Simulation summary

| compound | symmetry | case | theory | ionisation energy [eV] | measured |
|---|---|---|---|---|---|
| 6H-ZnS | P63mc | (10-10) surface, 7.8 Å film | HSE06@PBE | 5.87 | ZnS (phase not stated): ionisation energy = 7.5 eV |
| Cu$_2$InAlO$_4$ | R-3m, #166 | (11-20) face, 4.6 Å thin film | PBEsol | 4.58 | - |
| alpha-quartz silicon dioxide | P3$_2$21, #154 | (0001) face, 9.1 Å thin film | r2SCAN+rVV10 | 8.70 | SiO2 (amorphous): ionisation energy = 9.4 eV |
| tin(II) sulfide | Pnma, #62 | (010) face, 8.0 Å thin film | HSE06 | 5.48 | SnS (Pnma): ionisation energy = 4.71 eV (single crystal, 300 K, XPS) |